{"formula": "Ti3Pt2NiSi3(100)", "sg": "Imm2, no. 44", "case": "8.1 Å film", "xc": "SevenNet-l3i5+D3(BJ) (machine-learned potential)", "surface energy [J/m²]": 2.34}
{"formula": "TaW2Mo", "sg": "F-43m", "case": "(110) surface, 11.2 Å film", "xc": "PBEsol", "surface energy [J/m²]": 3.35}
{"formula": "rhombohedral Ni3Se2(0001)", "case": "4.7 Å film", "xc": "HSE06", "remark": "doubtful: it includes the strain energy of another functional's geometry", "surface energy [J/m²]": 1.23}
{"formula": "FeSb2", "sg": "Pnnm", "case": "(010) surface, 16.1 Å film", "xc": "LDA", "remark": "doubtful: it includes the strain energy of another functional's geometry", "surface energy [J/m²]": 1.37}
{"formula": "Zr2AuAg(110)", "sg": "P4mm, no. 99", "case": "9.8 Å film", "xc": "PBEsol", "surface energy [J/m²]": 1.63}
{"formula": "TaNiGa(11-20)", "sg": "P-6m2, no. 187", "case": "4.1 Å film", "xc": "PET-OMat-S (machine-learned potential)", "surface energy [J/m²]": 1.80}
{"formula": "MgZn4Se4Te(010)", "sg": "Imm2, no. 44", "case": "4.1 Å film", "xc": "r2SCAN", "surface energy [J/m²]": 0.34}
{"formula": "In4GaP4Sb(010)", "sg": "Imm2, no. 44", "case": "8.4 Å film", "xc": "LDA", "remark": "doubtful: it includes the strain energy of another functional's geometry", "surface energy [J/m²]": 0.69}
{"formula": "BaRhPd2Ga4", "sg": "R-3m", "case": "(11-20) surface, 10.6 Å film", "xc": "vdW-DF-cx", "remark": "doubtful: it includes the strain energy of another functional's geometry", "surface energy [J/m²]": 1.15}
{"formula": "MgMoN2(11-20)", "sg": "P6_3/mmc, no. 194", "case": "5.8 Å film", "xc": "PBEsol", "surface energy [J/m²]": 3.39}
{"formula": "Pb4SnS5(010)", "sg": "C2/m, no. 12", "case": "8.3 Å film", "xc": "PBEsol", "surface energy [J/m²]": 0.33}
{"formula": "Au2CuIn(100)", "sg": "I4/mmm, no. 139", "case": "6.3 Å film", "xc": "LDA", "remark": "doubtful: it includes the strain energy of another functional's geometry", "surface energy [J/m²]": 1.41}
{"formula": "ScTiSi(001)", "sg": "P4/nmm, no. 129", "case": "14.3 Å film", "xc": "r2SCAN", "surface energy [J/m²]": 1.06}
{"formula": "Sr2O5I(001)", "sg": "C2, no. 5", "case": "5.6 Å film", "xc": "r2SCAN", "surface energy [J/m²]": 0.55}
{"formula": "La3IrNi2Sn3(10-10)", "sg": "P-62m, no. 189", "case": "6.4 Å film", "xc": "MACE-MPA-0 (machine-learned potential)", "surface energy [J/m²]": 1.00}
{"formula": "Bi2O2Se(100)", "sg": "C2/c, no. 15", "case": "16.5 Å film", "xc": "PBEsol", "surface energy [J/m²]": 0.23}
{"formula": "Sc4RuAg3(110)", "sg": "P4/mmm, no. 123", "case": "6.9 Å film", "xc": "PET-MAD-S 1.6 (machine-learned potential)", "surface energy [J/m²]": 1.45}
{"formula": "Nb5S2", "sg": "I4/mmm", "case": "(110) surface, 4.7 Å film", "xc": "BLYP", "remark": "doubtful: it includes the strain energy of another functional's geometry", "surface energy [J/m²]": 1.07}
{"formula": "Rb4GaI5", "sg": "I4", "case": "(100) surface, 16.9 Å film", "xc": "PBEsol", "surface energy [J/m²]": 0.11}
{"formula": "YAgSe2", "sg": "P-421m", "case": "(001) surface, 12.8 Å film", "xc": "HSE06", "surface energy [J/m²]": 0.44}
{"formula": "CaY2Ru(110)", "sg": "P4/mmm, no. 123", "case": "9.6 Å film", "xc": "r2SCAN+rVV10", "surface energy [J/m²]": 1.10}
{"formula": "Ta6WMo5", "sg": "Immm", "case": "(001) surface, 20.3 Å film", "xc": "EAM (force field)", "surface energy [J/m²]": 2.11}
{"formula": "NiAs-type TiS(11-20)", "case": "4.8 Å film", "xc": "AM05", "remark": "doubtful: it includes the strain energy of another functional's geometry", "surface energy [J/m²]": 1.41}
{"formula": "Rh8Sn(110)", "sg": "I4/mmm, no. 139", "case": "11.5 Å film", "xc": "PBEsol", "surface energy [J/m²]": 2.73}